LiHfPd2 in #225, on the lattice of MgHfPd2 by SCAN -> density of states within about 0.2 eV of the Fermi level 0.561 states/eV per atom, mean Fermi velocity 6.416 10⁵ m/s
NbW in Amm2 by DFT-r2SCAN -> lattice constant a 3.215 Å, lattice constant b 4.569 Å, lattice constant c 13.74 Å, density 13.66 g/cm³, mean distance to the nearest neighbour 2.760 Å, shortest distance from Nb to its first shell of neighbours 2.758 Å
PN2F5 in #1 by PET-MAD-S 1.6+D3(BJ) (machine-learned potential) -> formation energy -2.11 eV per atom
ordered YAs0.5Sb0.5 in #187 by DFT-PBEsol -> formation energy -1.31 eV per atom
CaLa2CoBi in Imma by DFT-r2SCAN -> volume 29.4 Å³ per atom
TaW4Cr4 in #139, at 3 GPa by DFT-r2SCAN -> theoretical band gap 0.00 eV
Ta4CrW3N4 in #107, +1.5% biaxial strain in the (001) plane by DFT-HSE06 -> density of states within about 0.4 eV of the Fermi level 0.240 states/eV per atom, energy relative to the unstrained cell 11.80 meV/atom, mean in-plane stress, positive in tension 10.30 GPa
LiMgIr4Sn4 in #25, +0.75% biaxial strain in the (001) plane by DFT-r2SCAN -> density of states within about 0.2 eV of the Fermi level 0.405 states/eV per atom, mean in-plane stress, positive in tension 1.350 GPa
In5AlGa2PAs7 in Pm by DFT-r2SCAN -> theoretical band gap 0.46 eV
MgZrAu in #129 by DFT-PBEsol -> lowest optical phonon at the zone centre (negative if imaginary) 58.58 cm⁻¹
CoAgAl2 in #225, at 5 GPa by DFT-r2SCAN -> lattice constant a 5.949 Å, density 6.965 g/cm³, mean distance to the nearest neighbour 2.576 Å, shortest distance from Al to its first shell of neighbours 2.576 Å, longest distance from Al to its first shell of neighbours 2.576 Å, change in volume -3.062 %
ordered Mg0.5Zn0.5S in #115 by DD-r²SCANH -> theoretical band gap 4.56 eV
γ-Ge2SiN4, -1.5% biaxial strain in the (001) plane by DFT-PBEsol -> theoretical smallest direct gap 1.541 eV
C7H5NO5 in #2, +0.8% biaxial strain in the (100) plane by r²SCAN+D3(BJ) -> theoretical band gap 2.71 eV
Ba3SrNb2O9 in #164 by DFT-r2SCAN -> lattice constant a 5.959 Å, lattice constant c 7.653 Å, density 5.851 g/cm³, mean distance to the nearest neighbour 2.173 Å, shortest distance from Nb to its first shell of neighbours 1.894 Å, longest distance from Nb to its first shell of neighbours 1.894 Å
HfNbTaTiC4 in #2, -1.6% biaxial strain in the (100) plane by DFT-r2SCAN -> lattice constant a 5.520 Å, lattice constant b 6.232 Å, lattice constant c 6.232 Å, density 10.37 g/cm³, mean distance to the nearest neighbour 2.203 Å, shortest distance from Hf to its first shell of neighbours 2.252 Å